Q: What does r2SCAN meta-GGA give for the W-P pair (W on Cu's site and P on Cu's site) in copper (Fm-3m) (108-site supercell, 2.44 Å apart, on lattice sites 2.53 Å apart, sharing 4 host neighbours)?
A: The minimum P-Cu distance is 2.49 Å and the displacement of P from the ideal lattice site is 0.03 Å.

Task: estimate the rev-vdW-DF2 on r2SCAN+rVV10 geometries result for the reaction Si-O + H2O → Si-OH + H-O of one molecule with one Si-O bond in amorphous SiO2 (low density) (at one 1.61 Å bond picked as typical, with the attacked Si bonded to 4 O, and the leaving O to 2 Si at an angle of 146° to the bond) (remark: barely checked against measurements; the glass is a bond-switching model; probably about 0.2 eV too low, to judge by coupled cluster on molecules).
Answer: barrier height ΔE‡ relative to the infinitely separated molecule and glass 1.13 eV and activation energy Ea from the lowest-energy pre-reaction state at the bond 1.50 eV